Calculated properties

Al₂Hf₂Sc (P4/mbm) was studied in r2SCAN meta-GGA, where its quadrupole coupling size (Hf) equals 2127 MHz, its highest NQR line (Hf) equals 448 MHz, its field gradient Vzz (Al) equals 1.93 ×10²¹ V/m², its field gradient's asymmetry (Al) equals 0.04, its quadrupole coupling size (Al) equals 6.85 MHz and its highest NQR line (Al) equals 2.06 MHz.